* reaction of Sn(CH3)4 with PH3 to form Sn(CH3)3(PH2) and CH4 in the gas phase: ωB97X-D3(BJ) Sn-P distance (new bond in the first product) 2.49 Å, Sn-P Mayer bond order (new bond in the first product) 0.96, Hirshfeld charge on the Sn in the first product 0.46 e, H-C distance (new bond in the second product) 1.10 Å, H-C Mayer bond order (new bond in the second product) 1.00